Simulation summary

Formula; Space group; Case; Method; Result
In₇As₃Sb₄; C2/m; tin at the indium position (Sn_In) (next to 1 As and 5 Sb), 1-in-21 replacement; DFT-PBEsol; electronic DOS in a window of about ±0.4 eV centered on the Fermi energy 0.497 states/eV per atom
TaHf₃SiGe; Aem2; -; BLYP; electronic DOS in a window of about ±0.4 eV centered on the Fermi energy 0.428 states/eV per atom
Mo₁₄WNb; P4/mmm; neutral vacant molybdenum site (Va_Mo) (site 5 of 5), 32 atoms per supercell; DFT-r2SCAN; electronic DOS in a window of about ±0.4 eV centered on the Fermi energy 0.553 states/eV per atom
Ga₄Pt₃RuY₂; P4̄m2; -; DFT-r2SCAN; electronic DOS in a window of about ±0.4 eV centered on the Fermi energy 0.477 states/eV per atom
Sr5Ga2Al3Sn; P-6m2; -; DFT-PBEsol; electronic DOS in a window of about ±0.4 eV centered on the Fermi energy 0.384 states/eV per atom
Ag5Al3; I4mm; Li substituting for Ag (site 2 of 4), 5% Li; DFT-r2SCAN; electronic DOS in a window of about ±0.4 eV centered on the Fermi energy 0.218 states/eV per atom
FePtPdNi5; P4/mmm; neutral Pt vacancy, 32-atom cell; DFT-r2SCAN; "electronic DOS in a window of about ±0.4 eV centered on the Fermi energy 0.871 states/eV per atom; electron spin polarization in an energy window around EF -62.04 %; total spin magnetic moment of the cell 29.4 μ_B; highest spin moment of any atom 3.233 μ_B"
In₂AuNa₃; Fd3̄m; -; GAM; electronic DOS in a window of about ±0.4 eV centered on the Fermi energy 0.379 states/eV per atom
Mo₃As; Pm3̄n; -; SG4; "electronic DOS in a window of about ±0.4 eV centered on the Fermi energy 0.652 states/eV per atom; polycrystalline shear modulus in the Voigt-Reuss-Hill approximation 100.5 GPa; Hill Young's modulus EH 266.7 GPa; C11 414.9 GPa; C12 179.2 GPa; C44 90.29 GPa"
CrW₃Ta₂N₆; C2/m; -; DFT-r2SCAN; electronic DOS in a window of about ±0.4 eV centered on the Fermi energy 0.386 states/eV per atom
ordered Ta₀.₂₅Nb₀.₇₅Co₂; P3m1; neutral cobalt-on-niobium antisite (Co_Nb) (next to 12 Co, 3 Nb and 1 Ta), 36 atoms per supercell; DFT-r2SCAN; "electronic DOS in a window of about ±0.4 eV centered on the Fermi energy 1.126 states/eV per atom; electron spin polarization in an energy window around EF -23.30 %; total spin magnetic moment of the cell 44.44 μ_B; highest spin moment of any atom 1.806 μ_B"
Nb₃HfCa₄N₈; R3̄m; neutral hydrogen in an interstitial position (Hᵢ), 32 atoms per supercell; optB88-vdW; electronic DOS in a window of about ±0.4 eV centered on the Fermi energy 0.276 states/eV per atom
SnAu₄Ca₃; R3̄m; lead at the tin position (Pb_Sn), 1-in-4 replacement; r2SCAN+rVV10; electronic DOS in a window of about ±0.4 eV centered on the Fermi energy 0.374 states/eV per atom
HgP2; P-3m1; -; rVV10; electronic DOS in a window of about ±0.4 eV centered on the Fermi energy 0.049 states/eV per atom
InLa₂Ge; Amm2; neutral indium-on-lanthanum antisite (In_La) (next to 3 Ge and 4 In), 28 atoms per supercell; vdW-DF-C09; electronic DOS in a window of about ±0.4 eV centered on the Fermi energy 0.827 states/eV per atom
Nb2MoAl2; P-1; -; DFT-PBEsol; electronic DOS in a window of about ±0.4 eV centered on the Fermi energy 0.687 states/eV per atom